When an O interstitial paired with an O interstitial (O_i–O_i) in monoclinic ZrO2 (charge +1, spin 1/2, about C1 symmetry, nucleus: Zr with 8 O at 2.05 to 2.83 Å, 2.83 Å from the atom with the most spin) is calculated with r²SCAN on HSE06 geometries, the quadrupole interaction constant eQV_zz/h for zirconium-91 is -35.0 MHz and the net spin within the atom's Voronoi cell is -0.001 electrons.